[DFT (PBE)] TlPbBr3 in Pm-3m (remark: without LO-TO splitting): highest zone-center phonon = 87 cm⁻¹
[DFT (PBEsol)] CdZnSeTe in P3m1, uniaxial strain ∥ [11-20]: +0.8% (remark: without LO-TO splitting): highest zone-center phonon = 204 cm⁻¹
[DFT (PBEsol)] Sc3AlN4 in P4/mmm (remark: without LO-TO splitting): highest zone-center phonon = 743 cm⁻¹
[MACE-MPA-0 (machine-learned potential)] Ta3W5 in Pmmm (remark: without LO-TO splitting): highest zone-center phonon = 193 cm⁻¹